DFT results

Al$_2$PN (space group Cm); r2SCAN; cell volume per atom: 15 Å³/atom
MnNi$_3$Ga (space group C2/c); PBEsol; cell volume per atom: 11 Å³/atom